Simulation summary

When Ge-S bond breaking by HF(aq) in GeS2 modeled as a GeH2(OH)-SGeH3 cluster (explicit solvation by 3 further H2O, 1 mol dm⁻³ etchant, by an associative mechanism) is calculated with ωB97M-V/SMD//B3LYP-D4 (remark: this method missed its lab check), the gas-phase electronic term ΔE‡_gas of the Gibbs energy of activation at 25 °C is 39.0 kJ/mol, the continuum solvation component of the Gibbs free energy barrier at 25 °C is -12.3 kJ/mol, the zero-point correction to the Gibbs free energy barrier at 25 °C is -3.7 kJ/mol, the ΔH_therm contribution to ΔG‡(25 °C) is 1.6 kJ/mol and the −TΔ‡S (25 °C) is 47.4 kJ/mol.
When the product complex for the gas-phase abstraction reaction RhF6 + H → RhF5 + HF (total spin 1) is calculated with PW6B95-D3(BJ)//ωB97X-D3(BJ) (remark: not checked against measurements), the enthalpy change from the free reactants at 298 K is -458.3 kJ/mol.
We ran transition-state theory on r2SCAN+rVV10 on the reaction O-Zr(NEtMe)3* + NH3 → O-Zr(NH2)(NEtMe)2* + HNEtMe (co-reactant's ligand exchange; following O-H* + Zr(NEtMe)4 → O-Zr(NEtMe)3* + HNEtMe; the grafted Zr is bonded to one O and one OH of the surface) on α-cristobalite SiO2(101) with 4.9 single silanols per nm² (1.63 nm² cell) (remark: this method missed its lab check on barriers; a lower path may exist; the products lie above the transition state) and found that its log10(k/s⁻¹) from the adsorbed state at 300 °C is 7.4 and its log10(k/s⁻¹) from the adsorbed state at 400 °C is 8.2.
When polar o-Hf0.5Zr0.5O2 with 3.12% of the cations replaced by Mg and 1.56% of the O sites left vacant as compensation ((111) film, -1% epitaxial strain, one Zr16Hf15MgO63 SQS supercell) is calculated with LDA (remark: not checked against measurements), the a lattice parameter is 5.166 Å, the b-axis lattice constant is 4.987 Å and the c-axis length is 5.008 Å.
We ran scalar-relativistic MP2 on an isolated pair of neutral Zn and Sr atoms (lowest electronic state found, spin-unrestricted) (remark: unlike r2SCAN's) and found that its net number of unpaired spins at a separation of 2.4 Å is 0.00 and its net number of unpaired spins at a separation of 2.6 Å is 0.00.
When Cr substituting for Cu at the unstable stacking fault for 1/2[1-10] slip on (110) in copper (No. 225) is calculated with r2SCAN, the magnetic moment of Cr at the site nearest the fault plane is 3.51 μ_B and the local magnetic moment on Cr in the bulk-like region away from the fault is 3.40 μ_B.
We ran harmonic transition-state theory on optB88-vdW//rev-vdW-DF2 on the reaction RhHCl2* + H* → RhCl2* + H2* on the Rh(111) surface (remark: the same calculation in rev-vdW-DF2 missed its lab check on barriers; only an estimate, as no saddle converged) and found that its log10 of the forward rate constant in s⁻¹ at 200 °C, per site at unit coverages is 8.2, its log10 of the forward rate constant in s⁻¹ at 300 °C, per site at unit coverages is 9.1, its log10 of the forward rate constant in s⁻¹ at 400 °C, per site at unit coverages is 9.7 and its 300 °C reverse rate constant per site at unit coverages, log10(k/s⁻¹) is 12.3.
When gaseous OsS2⁻ (doublet, anion of: osmium disulfide) is calculated with ωB97X-D3(BJ), the net Hirshfeld charge on the Os atom is -0.18 e, the Hirshfeld charge per S atom is -0.41 e, the Hirshfeld ρs(Os) is 1.05 and the Hirshfeld spin on each S is -0.03.
When the H-transfer step from adsorbed CH2CCHCCH to the Mo(110) surface, CH2CCHCCH* → CHCCHCCH* + H* is calculated with optB88-vdW//rev-vdW-DF2 (remark: not checked against measurements), the energy of reaction with all species adsorbed separately is -0.65 eV.
When splitting of CHC(O)CHCO* into co-products OCCHCO* and CH* on the (0001) face of cobalt is calculated with r2SCAN+rVV10//rev-vdW-DF2 (remark: the same calculation in rev-vdW-DF2 missed its lab check), the activation energy (Ea) relative to the adsorbed reactant state is 0.34 eV.
When acetic acid adsorbed on amorphous Al2O3 with 7.2 F per nm² (associative (non-dissociative) adsorption at 0.90 nm⁻²) is calculated with r2SCAN+rVV10 (remark: one small patch, and a learned potential made the glass; the surface is metastable, as it has a lower form), the shortest interfacial O-Al bond, adsorbate O to substrate Al is 1.87 Å, the min. d(H···F), H-bond with the adsorbed molecule's O-H as the donor is 1.73 Å, the largest C-O bond length change, adsorbed minus free molecule is -0.062 Å, the largest O-H bond length change, adsorbed minus free molecule is 0.024 Å and the largest change in carbon-carbon bond length on adsorption is -0.008 Å.
When the reaction O(g) → O(surface) on initially bare Ru(0001), after adsorbing 7.9 O per nm² (0.76 nm² cell) is calculated with r2SCAN+rVV10 (remark: this method missed its lab check), the coverage-averaged reaction energy, 0 → this coverage is -5.76 eV.
When a surface Hf atom (bonded to 6 O, and to S of the adsorbate; 2.0 Å below the adsorbate-free surface's top heavy atom; one of 2 alike) beside the adsorbed product of the step OH* + EtSH → SEt* + H2O on HfO2(-111) (monoclinic, hydroxylated, 2.3 terminal OH nm⁻² + 2.3 bridging OH nm⁻²) (surface coverage 0.76 nm⁻²) is calculated with HSE06 ΔSCF on r2SCAN+rVV10 geometries (remark: its lab check passed, but had no case like this; the product may have lower forms; less sure for a transition metal in a compound), the binding energy offset of the hafnium 4f7/2 photoemission peak from the substrate's own peak is -0.02 eV.
When the reaction NiO(dmap)* → NiO* + dmap* on Ni(111) (dmap: 1-dimethylamino-2-propoxide) is calculated with RPBE//rev-vdW-DF2 (remark: the saddle has no imaginary mode on a rigid slab; DFT didn't follow the whole path), the activation energy (Ea) relative to the adsorbed reactant state is 1.53 eV.
When the aqueous conversion of [Ta(C4H5NO4)(OH)3] (distorted octahedral, singlet, ligand bound by 1 amine N and 2 carboxyl O) to [Ta(C4H6NO4)(OH)4(H2O)] (octahedral, singlet, ligand bound by 1 carboxyl O, protonated at amine N) (balanced by liquid water; ligand, in any protonation state: L-aspartate) is calculated with ωB97M-V/SMD//B3LYP-D4 with no outer waters (remark: not checked against measurements), the standard-state Gibbs free energy change (25 °C) is 22.6 kJ/mol.
When the reaction Hf(hfac)* + 3 F* → Hf vacancy + HfF3(hfac)(g) at a top Hf atom (originally bonded to 6 F) on amorphous HfF4 (surface area of 1.39 nm² per cell) is calculated with r2SCAN+rVV10 (remark: not checked against measurements; one site of one small amorphous model), the E_des(etch product) is 3.50 eV.
When O vacancy with added H near the amorphous HfO2/amorphous Al2O3 interface (z = 0.1 Å into amorphous Al2O3, with z = 0 at interface 1) is calculated with r2SCAN (remark: one site in one model; shallow levels aren't counted; the passivant doesn't stay bonded at the defect; its depth differs with its charge), the equilibrium charge state for EF = E_VBM of a-HfO2 is 3 e and the charge state of lowest formation energy at the conduction band minimum of amorphous HfO2 is 1 e.
When gaseous WH2F (name: fluorodihydridotungsten) is calculated with PBE0-D3(BJ)//ωB97X-D3(BJ) (remark: not checked against measurements), the first vertical ionization energy is 8.77 eV, the adiabatic ionization energy is 8.54 eV, the vertical EA is 0.61 eV, the AEA is 1.05 eV and the vertical electron detachment energy of the anion is 1.77 eV.
We ran HSE06//r2SCAN+rVV10 on the removal of one surface atom as GeBr4(g) on initially clean Ge(100)-p(2×2) with buckled dimers after adsorption of 4.7 Br atoms per nm² (surface area of 1.28 nm² per cell) (remark: not checked against measurements; an upper bound) and found that its energy required for removal at the least strongly held site found, any ligands being taken from the surface is 4.10 eV.
When a Ga atom (bonded to 4 O; 2.40 Å from the defect) at interstitial H (charge -1; as a hydroxyl; nearest metals Ga at 2.4 Å, Ga at 2.6 Å, Zn at 2.6 Å, In at 2.7 Å and In at 2.8 Å) in amorphous In-Ga-Zn-O (In:Ga:Zn = 5:1:3) is calculated with LAK on r2SCAN geometries (remark: such values missed their lab check; a learned potential made the glass; it may ionize in a larger cell; metals trap two of the electrons, and in HSE06 such forms are almost never as stable as charge +1; includes a lasting rearrangement of the glass), the nuclear quadrupole coupling constant C_Q of ⁷¹Ga is 9.2 MHz.
When [Zn(C2H8N2)2(H2O)2]2+ in water (octahedral, singlet, ligand bound by 4 amine N; ligand, in any protonation state: ethylenediamine) is calculated with ωB97M-V/SMD//B3LYP-D4 with no outer waters, the lowest Wiberg bond order from Zn to the ligand's amine N is 0.13, the highest Wiberg bond order from Zn to the ligand's amine N is 0.15 and the Wiberg bond index between zinc and the aqua ligand is 0.07.
We ran rev-vdW-DF2//r2SCAN+rVV10 on the reaction O-H* + Ru(EtCp)(NC4H4) → O-Ru(NC4H4)* + EtCpH (Ru(EtCp)(NC4H4) = (ethylcyclopentadienyl)(pyrrolyl)ruthenium) on monoclinic ZrO2(-111), hydroxylated (4.5 bridging OH per nm²) (A = 1.33 nm² per cell) (remark: not checked against measurements) and found that its adsorbed-product state energy with respect to the isolated reactants is 0.19 eV, its ΔE, separated reactants → separated products is 1.68 eV, its E(separated products) − E(separated reactants), with the surface annealed is 1.12 eV and its gaseous product desorption energy is 1.49 eV.
When a Si vacancy near the interface of pseudomorphic Si0.5Ge0.5 on Si(001) (0.7 Å into the Si from interface 1, at a site bonded to 1 Ge + 3 Si) is calculated with TASK (remark: one site in one model; one charge is only metastable; the same calculation in HSE06 missed its lab check), the (+2/+1) charge transition level above the VBM of Si0.5Ge0.5 is -0.50 eV.
When an O atom (neighbours Zn at 1.90 Å (which has 4 O), Zn at 1.93 Å (4 O), In at 2.08 Å (4 O)) in reduced-density amorphous InGaZnO4 (ρ = 4.75 g cm⁻³) (defect-free, melt-quenched sample 3, broadened by 1 eV, energy scale aligned to the experimental peak of ZnO) is calculated with r2SCAN with a full core hole (remark: such values missed their lab check; a learned potential made the glass), the O K-edge XANES onset energy at σ = 0.25 Mb is 531.12 eV, the normalized first moment of the O K-edge XAS spectrum over 528–548 eV is 538.39 eV, the oxygen K-edge absorption peak energy (1st of 3 peaks) is 534.3 eV, the O K-edge NEXAFS peak energy (2nd peak out of 3) is 542.5 eV and the position of the 3rd of 3 oxygen K-edge X-ray absorption peaks is 547.2 eV.
We ran PBE0-D3(BJ)/SMD//B3LYP-D4 on hydrolysis of the Si–Si bond in the SiGe cluster model SiH2(OH)-Si(SiH3)2GeH3 in aqueous solution (+3 explicit H2O, pure H2O, direct, no adduct) (remark: this method missed its lab check) and found that its free energy of the pre-reaction complex with respect to the isolated reactants at 25 °C is 10.5 kJ/mol, its G(TS1) − G(separated reactants) for Si–O formation, Si–Si cleavage and H transfer at 25 °C is 72.0 kJ/mol, its G(intermediate) − G(separated reactants) at 25 °C (bond broken, new group on the center) is 48.9 kJ/mol, its Gibbs free energy of the second transition state (H transfer) relative to the separated reactants at 25 °C is 50.1 kJ/mol and its Gibbs free energy of the product complex relative to the separated reactants at 25 °C is -55.4 kJ/mol.
When the gas-phase dissociation ZnEtF → ZnEt + F is calculated with r2SCAN-D4//ωB97X-D3(BJ) (remark: not checked against measurements), the bond dissociation energy D_0 is 5.44 eV.
When the reaction [C2F3O2]* + Ru(tmm)(CO)3 → [C2F3O2]Ru(tmm)(CO)2* + CO (Ru(tmm)(CO)3 = tricarbonyl(trimethylenemethane)ruthenium) at a full inhibitor layer of CF3COOH (bound by CF3COOH + NH2* → C2O2F3* + NH3; 3.4 per nm²), less one molecule per cell, on amorphous Si3N4 with surface densities of 4.3 NH2 and 4.3 NH per nm² (1.16 nm² slab cell, gas phase at 10 Pa) is calculated with transition-state theory on HSE06-D3(BJ)//r2SCAN+rVV10 (remark: not checked against measurements; an unconfirmed saddle; its edge-sharing tetrahedra may be unusually reactive; one patch of a glass that a learned potential made; the slab has a lower form; with estimated vibrations), the decadic logarithm of the rate coefficient in s⁻¹ for reaction out of the adsorbed state at 250 °C is -4.3.
When 2H-MoSe2 (P63/mmc) with N on 6.25% of the Se sites (2.0×10²¹ cm⁻³) (bulk layered crystal, periodic array of neutral dopants, at the undoped r2SCAN+rVV10 lattice, no spin-orbit coupling) is calculated with TASK on r2SCAN+rVV10 geometries (remark: not checked against measurements; its carriers are neither clearly free nor bound; the valence band edge is ill-defined), the computed mean energy of the second-lowest impurity band in the gap (above the valence band edge) is 1.20 eV, the computed bottom of the second-lowest impurity band in the gap (above the valence band edge) is 0.79 eV, the computed top of the second-lowest impurity band in the gap (above the valence band edge) is 1.39 eV, the filling of the second-lowest impurity band in the gap is 0.0 %, the share on N of the second-lowest impurity band in the gap is 0.0 % and the share on N's neighbors of the second-lowest impurity band in the gap is 73 %.
We ran transition-state theory on rev-vdW-DF2//r2SCAN+rVV10 on the reaction MoCl4* + H2 → MoHCl3* + HCl on Cu2O(100) with 5.6 bridging OH per nm² (a model of copper's native oxide), carrying the product of O-H* + MoCl5 → O-MoCl4* + HCl (1.43 nm² slab cell, gas phase at 10 Pa) (remark: not checked against measurements) and found that its Arrhenius activation energy for product desorption into the gas phase at 250 °C is 0.19 eV and its log10 k in s⁻¹ for the product desorption step at 250 °C is 13.0.
We ran r2SCAN on C substituting for N complexed with C substituting for N (C(N)–C(N)) in sinoite (disilicon dinitride oxide) (charge 0, C1 symmetry, atom: the other of the defect's two C, with 3 Si as neighbours) and found that its largest eigenvalue of the on-site force-constant matrix (all other atoms held fixed) is 35.9 eV/Å², its self-force constant along the middle principal axis with the rest of the lattice frozen is 35.2 eV/Å² and its minimum principal value of the onsite force-constant tensor Φii (all other atoms clamped) is 8.29 eV/Å².
When the aqueous cleavage of the Si-O bond of Si(OH)2-O in the ring Si(OH)2O(Si(OH)2O)2 (a cluster model of strained SiO2) by HF (explicit solvation by 3 further H2O, 1 mol dm⁻³ etchant, by an associative mechanism) is calculated with LC-ωPBE-D3(BJ)/SMD//B3LYP-D4 (remark: this method missed its lab check; the change with temperature is unreliable), the log10 of the per-bond transition state theory rate in s⁻¹ at 80 °C in 1 M etchant is 3.6.
We ran transition-state theory on CCSD(T)//PBE0-D3(BJ) with Lindemann falloff on the gas-phase reaction Ir(MeCp)(chd) → IrH(chd) + cyclo[C(CH2)CHCHCHCH] (chd: 1,3-cyclohexadiene) (remark: the same calculation in ωB97M-V missed its lab check on main-group rates; the saddle lies below the separated products; a bond opens before this saddle, over an unknown barrier) and found that its log10 of the upper-bound first-order rate constant (s⁻¹) at 300 °C under 100 Pa of N2 is -13.8.